DFT results

PBEsol gives Si₃V (Pm3̄n) (with the lattice vectors of VGe₃) a mean NN distance of 2.584 Å and an avg. NN distance at the Si site (14 neighbors) of 2.916 Å.

PBE gives N₂OSi₂ (Cmc2₁) ((001) plane strained biaxially by -2%) a calculated minimum direct band gap of 5.548 eV.

GW (G0W0 from PBE) gives Cu2O (Pn-3m) (+1.5% uniaxial strain along [001]) a calculated minimum direct band gap of 1.264 eV. When unstrained Cu2O (Pn-3m) is measured, the band gap is 2.17 eV (300 K, direct).

SevenNet-0 (machine-learned potential) gives NOTi₂ (R3̄m) an E_form of -2.15 eV atom⁻¹.

PBE predicts that IrLi₈O₆ (P6₃cm) has an average volume per atom of 9.9 Å³ per atom.

SevenNet-0 (machine-learned potential) predicts that Ge3N4 (I-43d) has an E_form of -0.06 eV atom⁻¹. In the lab, Ge3N4 (phase not stated) shows a formation enthalpy of -15.7 kcal/mol, or -0.0973 eV/atom (298 K).

PBE gives AlAs₃Ga₅P₃ (Pmm2) (-1% [001] uniaxial strain) a calculated minimum direct band gap of 1.314 eV.

SevenNet-l3i5+D3(BJ) (machine-learned potential) predicts that Hf₃PtS₈ (P2/m) has a G_H of 23.73 GPa, an E_Hill of 61.01 GPa and a Voigt-Reuss-Hill Poisson ratio ν_VRH of 0.285.

PET-MAD-S 1.6 (machine-learned potential) gives ordered Ta₀.₅Nb₀.₅Se₄ (P422) (remark: without LO-TO splitting) a highest optical phonon frequency at Γ of 233 cm⁻¹.

PBEsol predicts that MgTiGeO5 (Amm2) (+1.5% biaxial strain in the (100) plane) has a total energy per atom referenced to zero strain of 5.305 meV atom⁻¹ and an average in-plane stress (tensile positive) of 5.029 GPa.

PBEsol gives CuMg (Pm-3m) (+0.75% shear strain between [001] and [110]) a min. optical phonon freq. at Γ (imag. as negative) of 240.4 cm⁻¹.

r²SCAN predicts that SiY (Pm3̄m) (remark: doubtful: it includes the strain energy of another functional's geometry) has an E_form of -0.43 eV atom⁻¹. When SiY (Cmcm) is measured, the formation enthalpy is -135 kJ/mol, or -0.698 eV/atom (298 K).

SevenNet-0 (machine-learned potential) predicts that MgZnO2 (R-3m) has a G_H of 65.87 GPa, an E_Hill of 173.5 GPa and an E − E(Cmmm, form 1) of 4.450 meV atom⁻¹.

RPBE predicts that B2 AlCo (Pm3̄m) (+2% [111] uniaxial strain) has an electronic density of states near the Fermi level (within about 0.2 eV) of 0.475 states/eV per atom, a Fermi-surface average of v_F of 2.901 10⁵ m/s, a total energy per atom referenced to zero strain of 4.523 meV atom⁻¹ and a uniaxial normal stress (compression negative) of 5.897 GPa.

PBE gives NaNbSe₃ (R3c) an E_form of -0.73 eV atom⁻¹.

HSE06@PBE predicts that cubic AgBr₆Cs₂Sb ((001) plane strained biaxially by -3%) has a calculated minimum direct band gap of 2.643 eV.